At the PBEsol+D3 level, silver at the cadmium position (site 3 of 6) in Cd6S5Se (space group P3m1) (with 16.7% silver) (remark: doubtful) shows a total magnetic moment per cell of 0.186 Bohr magnetons and a maximum spin magnetic moment on a single atom of 0.103 Bohr magnetons.
According to r2SCAN+D3(BJ), a neutral potassium-site vacancy in perovskite F3KZn (space group Pm-3m) (35 atoms per supercell) (remark: doubtful) has a total magnetic moment per cell of 1 Bohr magnetons.
According to DFT-PBE, gold at the magnesium position (site 1 of 2) in AlMg2NbO6 (space group R3) (with 12.5% gold) has a total magnetic moment per cell of 1 Bohr magnetons and a maximum spin magnetic moment on a single atom of 0.474 Bohr magnetons.
At the PBE+D3 level, silver at the zinc position in ordered Mg0.5Zn0.5O (space group P3m1) (1/9 substitution) shows a total magnetic moment per cell of 1 Bohr magnetons and a maximum spin magnetic moment on a single atom of 0.273 Bohr magnetons.
At the PBE+D3(BJ) level, chlorine at the iodine position (next to 3 Mn) in I4MnPb (space group R-3m) (1/16 substitution) shows a total magnetic moment per cell of 20 Bohr magnetons and a maximum spin magnetic moment on a single atom of 4.459 Bohr magnetons.
According to revPBE, a neutral C vacancy (next to 3 Al and 1 V) in AlVC2 (space group P63mc) (32-atom cell) (remark: doubtful) has a total magnetic moment per cell of 0.492 Bohr magnetons and a maximum spin magnetic moment on a single atom of 0.221 Bohr magnetons.
At the DFT-PBEsol level, gallium at a substitutional site in BC8 C (1/32 substitution) shows a total magnetic moment per cell of 0.913 Bohr magnetons and a maximum spin magnetic moment on a single atom of 0.258 Bohr magnetons.
According to hybrid DFT (HSE06), a neutral phosphorus-site vacancy in wurtzite AlP (space group P63mc) (36 atoms per supercell) (remark: doubtful) has a total magnetic moment per cell of 1 Bohr magnetons.
At the PBEsol+D3(BJ) level, aluminum at the silicon position (site 2 of 2) in ordered Ge0.5Si2.5N4 (space group I-4) (with 10% aluminum) shows a total magnetic moment per cell of 1 Bohr magnetons and a maximum spin magnetic moment on a single atom of 0.033 Bohr magnetons.
At the LDA+U level, copper at the zinc position in ordered Mg0.75Zn0.25O (space group C2/m) (1/4 substitution) shows a total magnetic moment per cell of 1 Bohr magnetons and a maximum spin magnetic moment on a single atom of 0.652 Bohr magnetons.
At the DFT-PBE level, oxygen at the chlorine position (site 3 of 3) in Cl7Mn2Rb3 (space group I4/mmm) (with 14.3% oxygen) shows a total magnetic moment per cell of 9 Bohr magnetons.
At the PBE+D3(BJ) level, vanadium at the molybdenum position in ordered W0.5Mo0.5Se2 (space group P-3m1) (1/6 substitution) (remark: doubtful) shows a total magnetic moment per cell of 0.469 Bohr magnetons and a maximum spin magnetic moment on a single atom of 0.165 Bohr magnetons.
According to hybrid DFT (HSE06), neutral antisite antimony on the tellurium sublattice (next to 2 Bi and 1 Sb) in a sheet of BiSSbTe2 (20 atoms per supercell) (remark: doubtful) has a total magnetic moment per cell of 0.499 Bohr magnetons and a maximum spin magnetic moment on a single atom of 0.084 Bohr magnetons.
At the PBE+D3(BJ) level, Pb substituting for In in InGa3Se2S2 (space group P3m1) (1 in 4) (remark: doubtful: the moment doesn't fit the electron count, so bands are partly filled on this k-mesh) shows a total magnetic moment per cell of 0.556 Bohr magnetons and a maximum spin magnetic moment on a single atom of 0.085 Bohr magnetons.
According to PBE+D3, N substituting for O in 2H-AgGaO2 (space group P63/mmc) (25% N) has a total magnetic moment per cell of 1 Bohr magnetons and a maximum spin magnetic moment on a single atom of 0.796 Bohr magnetons.
According to DFT-PBE, antimony at the selenium position in Cd3Se2Te (space group Cmc21) (1/12 substitution) (remark: doubtful: the moment doesn't fit the electron count, so bands are partly filled on this k-mesh) has a total magnetic moment per cell of 0.586 Bohr magnetons and a maximum spin magnetic moment on a single atom of 0.305 Bohr magnetons.
According to DFT-PBEsol, a neutral magnesium-site vacancy in CdMgSSe (space group P3m1) (36 atoms per supercell) has a total magnetic moment per cell of 1.981 Bohr magnetons and a maximum spin magnetic moment on a single atom of 0.227 Bohr magnetons.
At the DFT (LDA) level, neutral antisite titanium on the strontium sublattice in cubic O3SrTi (40 atoms per supercell) (remark: doubtful: the moment doesn't fit the electron count, so bands are partly filled on this k-mesh) shows a total magnetic moment per cell of 1.636 Bohr magnetons and a maximum spin magnetic moment on a single atom of 1.300 Bohr magnetons.
At the DFT-PBE level, copper at the magnesium position in CdMg2O3 (space group I-4m2) (with 25% copper) shows a total magnetic moment per cell of 1 Bohr magnetons and a maximum spin magnetic moment on a single atom of 0.583 Bohr magnetons.
At the DFT-PBE level, Hg substituting for In in Cu2InAlO4 (space group R-3m) (1 in 4) shows a total magnetic moment per cell of 0.999 Bohr magnetons and a maximum spin magnetic moment on a single atom of 0.088 Bohr magnetons.
According to PBE+D3, phosphorus at the tellurium position in GaInSeTe (space group P-6m2) (1/8 substitution) (remark: doubtful: the moment doesn't fit the electron count, so bands are partly filled on this k-mesh) has a total magnetic moment per cell of 0.555 Bohr magnetons and a maximum spin magnetic moment on a single atom of 0.097 Bohr magnetons.
According to DFT-PBE, tin at the phosphorus position (next to 2 Al and 2 In) in AlGaInP3 (space group Imm2) (1/15 substitution) has a total magnetic moment per cell of 0.937 Bohr magnetons and a maximum spin magnetic moment on a single atom of 0.170 Bohr magnetons.
At the DFT-PBE level, nitrogen at the oxygen position (next to 1 W) in ordered W0.5Mo0.5O3 (space group P4mm) (with 4.17% nitrogen) shows a total magnetic moment per cell of 1.001 Bohr magnetons and a maximum spin magnetic moment on a single atom of 0.572 Bohr magnetons.
At the DFT (r2SCAN) level, a neutral oxygen-site vacancy (next to 2 Fe and 1 Sb) in FeO4Sb (space group Cmmm) (24 atoms per supercell) shows a total magnetic moment per cell of 0.000 Bohr magnetons and a maximum spin magnetic moment on a single atom of 3.921 Bohr magnetons.